Computed values

| formula | system | method | isotropic ¹⁷O hyperfine coupling a [MHz] | axial ¹⁷O hyperfine coupling b (A∥ = a + 2b) [MHz] | quadrupole coupling eQVzz/h of ¹⁷O [MHz] | net spin on the atom (in its Voronoi cell) [electrons] |
|---|---|---|---|---|---|---|
| alpha-aluminum oxide | Tc atom occupying an Al lattice site, charge 0, spin 1, about C1 symmetry, nucleus: O with 3 Al at 1.84 to 2.01 Å and 1 Tc at 2.05 Å, 2.05 Å from the atom with the most spin | DD-PBE0 on HSE06 geometries | -1.47 | -2.82 | 2.58 | 0.032 |